DFT results

compound & symmetry & system & theory & ¹⁴N isotropic hyperfine coupling constant [MHz] & dipolar hyperfine coupling T of ¹⁴N (A∥ = A$_{iso}$ + 2T) [MHz] & C$_{Q}$(¹⁴N) [MHz] & EFG asymmetry parameter η & N↑ − N↓ in the atom's Voronoi cell [electrons] & s contribution to the site's PAW-sphere spin magnetisation [electrons] \\
\hline
beta-Si3N4 & P63/m & interstitial N, charge +2, spin 1/2, about Cs symmetry, nucleus: N with 1 N at 1.17 Å and 2 Si at 1.94 Å, part of the defect, 1.17 Å from the atom with the most spin & DFT-HSE06 & -7.67 & 10.0 & 3.28 & 0.30 & 0.121 & -0.002 \\